At the HSE06 hybrid DFT level, a substitutional arsenic impurity at the tellurium site (As(Te)) in Cu2ZrSSeTe [P-1, triclinic] (on 1 of 4 sublattice sites) shows a computed widest gap near the Fermi level of 0.268 eV and a computed gap between filled and empty levels of 0.000 eV.
According to r2SCAN meta-GGA, an indium-for-aluminum substitution (site 2 of 3) in Al$_{5}$Mo [P6$_{3}$22, no. 182] (site fraction 1/30) has a substitution energy of 1.2 eV.
According to r2SCAN meta-GGA, a sodium-for-gallium substitution in IGZO [R3m, no. 160] (site fraction 1/4) has a net spin moment of the cell of 2 μB and a largest spin moment on one atom of 0.268 μB.
At the DFT (PBEsol) level, a (100)-oriented surface of InAu$_{2}$Ni [I4/mmm, no. 139] (8.1 Å thin film) shows a surface energy of 1.2 J/m2.
According to r2SCAN meta-GGA, neutral oxygen at an interstitial site in WNb$_{2}$Hf$_{2}$C$_{5}$ [R3m, no. 160] (40-atom supercell) has a largest shift of a host atom of 0.284 Å.
According to HSE06 hybrid DFT, a (101)-oriented surface of AuIr$_{2}$Si$_{2}$ [I4/mmm, no. 139] (3.5 Å thin film) (remark: doubtful: it includes the strain energy of another functional's geometry) has a surface energy of 1.8 J/m2.
At the mBEEF level, a neutral manganese-on-palladium antisite defect in MnPdSrGe$_{2}$ [I$\bar{4}$m2, no. 119] (25-atom supercell) (remark: doubtful: the run may have ended in a false, metastable or unconverged electronic or spin state) shows a spin polarisation near the Fermi level of 16.21 % and a net spin moment of the cell of 22.57 μB.
According to r2SCAN meta-GGA, GaAlIrZr [Cmc2$_{1}$, no. 36] has a mean distance from Al to its 12 nearest neighbours of 2.889 Å.